First-principles data

## an intermediate of the gas-phase ligand exchange Hf(CH3)Cl3 + Al(CH3)3 → Hf(CH3)2Cl2 + Al(CH3)2Cl, singlet, with both the old and the new bonds
ωB97X-D3(BJ) results
Al-Cl distance (bond that the reaction forms): 2.26 Å
Al-Cl Mayer bond order (bond that the reaction forms): 0.68

## Al(CH₃)Cl₂ + HCl → AlCl₃ + CH₄ (gas-phase protonolysis)
ωB97X-D3(BJ) results
Al-Cl distance (new bond in the first product): 2.07 Å
Al-Cl Mayer bond order (new bond in the first product): 1.27
Hirshfeld charge on the Al in the first product: 0.54 e
H-C distance (new bond in the second product): 1.10 Å
H-C Mayer bond order (new bond in the second product): 1.00

## reaction intermediate of RuCl₂(CO)₃ + Al(CH₃)₃ → Ru(CH₃)Cl(CO)₃ + Al(CH₃)₂Cl (ligand exchange, gas phase), 2S+1 = 1, both reactant-side and product-side bonds present
ωB97X-D3(BJ) results
Al-Cl distance (bond that the reaction forms): 2.23 Å
Al-Cl Mayer bond order (bond that the reaction forms): 0.67